Simulation summary

amorphous In-Ga oxide (In:Ga = 2:1), In atom (bonded to 6 O; 3.56 Å from the defect) at an O vacancy holding one H (charge -1; as H on metal; the missing O was bonded to 1 In and 2 Ga; nearest metals In at 1.7 Å, Ga at 1.9 Å, Ga at 2.4 Å, In at 3.2 Å and Ga at 3.4 Å) / HSE06 on r²SCAN geometries (remark: such values missed their lab check, which had only other elements; a learned potential made the glass; it may ionize in a larger cell; metals trap two of the electrons, and in HSE06 such forms are almost never as stable as charge +1) / quadrupole coupling C_Q of ¹¹⁵In 152 MHz